First-principles data

Crystal	Symmetry	Case	Theory	Result
ordered NaCdAs₀.₇₅P₀.₂₅	P4̄3m, #215	-	LDA	mean atomic volume 21.6 Å³ per atom
Ag₂HgGeS₃Se	Cm, #8	gallium on the mercury site (Ga_Hg), 1 out of 4	r2SCAN	a 8.105 Å; cell parameter along the b axis 7.853 Å; c 7.168 Å; average bond length at the dopant site (4 nearest neighbors) 2.374 Å; ΔV/V (per-atom volumes) -0.894 %
Zn₂In₃	-	(100)-oriented film, thickness ≈ 11 Å	LDA	work function Φ 4.33 eV
ordered In₀.₂₅Ga₀.₇₅P₀.₇₅As₀.₂₅	R3m, #160	silicon on the arsenic site (Si_As), 1 out of 4	r²SCAN+rVV10	substitution energy 1.38 eV
W₃B₂(101)	P4/mbm, #127	7.0 Å slab	HSE06	calculated bandgap 0.00 eV
CaLa₂As₂	P4/mbm, #127	-	HSE06	calculated bandgap 0.00 eV
KPbIrH₆	P3m1, #156	neutral potassium monovacancy (V_K), supercell size: 72 atoms	LAK	total spin moment per cell 1 μ_B; maximum local spin moment 0.173 μ_B
Ti2NbCo3	Imma	neutral Co-on-Ti antisite (12-fold site), 24-atom cell	r2SCAN	average nearest-neighbor outward relaxation at the defect site -0.021 Å; maximum host-atom displacement 0.263 Å
La₂Ni₂Sn	P4/mbm, #127	neutral lanthanum monovacancy (V_La), 30-atom supercell, elemental reference states	r2SCAN	formation energy 3.45 eV
Ag₂ZnSiO₄	Pc, #7	-	HSE06	calculated widest band gap in the vicinity of the Fermi level 2.244 eV; calculated energy gap between occupied and unoccupied states 2.244 eV
Nb2Mn3Ge	R-3m	neutral Mn vacancy, 24-atom cell	HSE06	average DOS within approximately ±0.4 eV of the Fermi level 0.667 states/eV per atom; spin polarization near the Fermi level 5.20 %; maximum local spin moment 3.751 μ_B
BaPdAs(112̄0)	P6̄m2, #187	8.6 Å slab	r2SCAN	average distance from each atom to its closest neighbor 2.734 Å; distance between the top and bottom atomic planes of the slab 6.567 Å; separation of the closest pair of atoms 2.431 Å